First-principles data

[r2SCAN] hexagonal lanthanum sesquioxide, O-site F paired with La-site Al, +1 charge state, on the 6-fold coordinated O site (O–La = 2.73 Å) (remark: such values missed their lab check, which had only other elements): initial-state La 3d binding-energy shift from the perfect crystal (mean over 2 atoms 2.9 Å from the defect's centre) = 0.37 eV, initial-state La 3d binding-energy shift from the perfect crystal (mean over 2 atoms 3.3 Å from the defect's centre) = 0.17 eV, initial-state La 3d binding-energy shift from the perfect crystal (one atom 4.1 Å from the defect's centre, the lower in value of 2 sorts there) = 0.13 eV, initial-state La 3d binding-energy shift from the perfect crystal (one atom 4.1 Å from the defect's centre, the higher in value of 2 sorts there) = 0.22 eV, initial-state La 3d binding-energy shift from the perfect crystal (one atom 4.3 Å from the defect's centre) = 0.08 eV, initial-state La 3d binding-energy shift from the perfect crystal (mean over 2 atoms 5.0 Å from the defect's centre) = 0.27 eV